Computed values

* Au2Cu2In3Sn (space group Pmm2), +1% biaxial strain in the (010) plane: GGA-PBE (remark: doubtful) density of states within about 0.2 eV of the Fermi level 0.314 states/eV per atom, energy relative to the unstrained cell 0.163 meV/atom
* RuCoNiAl (space group F-43m): PW91 (remark: doubtful) density of states within about 0.2 eV of the Fermi level 0.988 states/eV per atom, spin polarisation near the Fermi level 13.33 %
* NbH (niobium monohydride) (space group I4/mmm, #139), (001)-plane biaxial strain: +1.5%: r²SCAN density of states within about 0.2 eV of the Fermi level 0.355 states/eV per atom, mean Fermi velocity 6.266 10⁵ m/s, energy relative to the unstrained cell 3.780 meV/atom, mean in-plane stress, positive in tension 4.741 GPa
* CaZn5 (space group P6/mmm, #191): GGA-PBEsol density of states within about 0.2 eV of the Fermi level 0.317 states/eV per atom
* NaCl-type mercury telluride: r²SCAN density of states within about 0.2 eV of the Fermi level 0.571 states/eV per atom, mean Fermi velocity 7.509 10⁵ m/s
* Ag7Mg (space group P-6m2, #187), with the lattice vectors of Li7Mg: GGA-PBEsol density of states within about 0.2 eV of the Fermi level 0.347 states/eV per atom
* epsilon-titanium hydride (space group I4/mmm, #139): vdW-DF2 density of states within about 0.2 eV of the Fermi level 0.569 states/eV per atom, mean Fermi velocity 1.883 10⁵ m/s
* KYIn2As2 (space group Pmm2, #25), at 3 GPa: LDA density of states within about 0.2 eV of the Fermi level 0.390 states/eV per atom